Calculated properties

compound & space group & case & functional & displacement d$_{max}$ of the most displaced host atom [Å] \\
\hline
CuCrHfSe4 & P2/m & neutral Se interstitial, 28-atom cell & PBEsol & 0.233 \\